Simulation summary

We ran r²SCAN on PdAu2F8 [P2_1/c] (temp. 600 K) and found that its lattice thermal conductivity κL of an individual 100 nm crystallite along the a axis is 0.49 W/m-K, its grain-interior phonon thermal conductivity parallel to b at 100 nm grain size is 1.2 W/m-K and its grain-interior phonon thermal conductivity parallel to c at 100 nm grain size is 0.97 W/m-K. When La3AlCrS7 [P2_1] (temp. 300 K) is calculated with r²SCAN, the lattice thermal conductivity κL of an individual 100 nm crystallite along the a axis is 0.69 W/m-K, the grain-interior phonon thermal conductivity parallel to b at 100 nm grain size is 0.95 W/m-K and the grain-interior phonon thermal conductivity parallel to c at 100 nm grain size is 0.72 W/m-K. When Ba4RhSbO8 [Cmmm] (temp. 600 K) is calculated with r²SCAN, the lattice thermal conductivity κL of an individual 100 nm crystallite along the a axis is 2.0 W/m-K, the grain-interior phonon thermal conductivity parallel to b at 100 nm grain size is 1.3 W/m-K and the grain-interior phonon thermal conductivity parallel to c at 100 nm grain size is 1.9 W/m-K. We ran r²SCAN on Al5As2PSe3 [Pmm2] (temp. 600 K) and found that its lattice thermal conductivity κL of an individual 100 nm crystallite along the a axis is 6.3 W/m-K, its grain-interior phonon thermal conductivity parallel to b at 100 nm grain size is 2.5 W/m-K and its grain-interior phonon thermal conductivity parallel to c at 100 nm grain size is 3.0 W/m-K. When La2ReO5 [I4/m] (at 300 K) is calculated with r²SCAN, the lattice thermal conductivity κL of an individual 100 nm crystallite along the a axis is 3.4 W/m-K, the grain-interior phonon thermal conductivity parallel to b at 100 nm grain size is 3.4 W/m-K and the grain-interior phonon thermal conductivity parallel to c at 100 nm grain size is 3.8 W/m-K. When SmBi2O4Br [P4/mmm] (temp. 600 K) is calculated with r²SCAN, the lattice thermal conductivity κL of an individual 100 nm crystallite along the a axis is 3.6 W/m-K, the grain-interior phonon thermal conductivity parallel to b at 100 nm grain size is 3.6 W/m-K and the grain-interior phonon thermal conductivity parallel to c at 100 nm grain size is 0.58 W/m-K. We ran r2SCAN+rVV10 on ordered AlSb0.5P0.5 [P-4m2] (temp. 300 K) and found that its lattice thermal conductivity κL of an individual 100 nm crystallite along the a axis is 18 W/m-K, its grain-interior phonon thermal conductivity parallel to b at 100 nm grain size is 18 W/m-K and its grain-interior phonon thermal conductivity parallel to c at 100 nm grain size is 9.8 W/m-K. When LaPS [Pnma] (temp. 300 K) is calculated with r²SCAN, the lattice thermal conductivity κL of an individual 100 nm crystallite along the a axis is 3.4 W/m-K, the grain-interior phonon thermal conductivity parallel to b at 100 nm grain size is 5.1 W/m-K and the grain-interior phonon thermal conductivity parallel to c at 100 nm grain size is 1.8 W/m-K.